PBE predicts that the (110) surface of Nb2Cr2CN [P4mm] (4.3 Å film) (remark: doubtful) has a WF of 3.94 eV. PBE gives Pd substituting for Pt in PtIn2 [Fm-3m] (1 in 8) (remark: doubtful: it includes the strain energy of another functional's geometry) a ΔE_sub of 0.25 eV. PBE predicts that InAl4P5 [R3m] has an electron effective mass m* of 0.35 m_0. MACE-MPA-0 (machine-learned potential) gives InGaAl6B4As12 [P1] a V/N of 20.8 A^3/atom. vdW-DF-C09 gives neutral H_{i} in AlBAsSb [R3m] (28-atom simulation cell, with respect to the elemental phases) (remark: doubtful: it includes the strain energy of another functional's geometry) a formation enthalpy of 0.88 eV. r²SCAN gives TiTaNbAl9 [Cm] a D(E) averaged from about 0.4 eV below to about 0.4 eV above E_F of 0.255 states/eV per atom and an enthalpy of mixing ΔH_mix from the C2/m end members TiNb2Al9 and TiTa2Al9 of -0.392 meV/atom. MACE-MPA-0 (machine-learned potential) predicts that Al_{Zn} in ZnCo2S4 [I4_1/amd] (1 of 4 replaced) has a ΔE_sub of -0.59 eV. r²SCAN gives ilmenite KSbO3 (10-11) (13.6 Å slab) a calculated bandgap energy of 3.22 eV.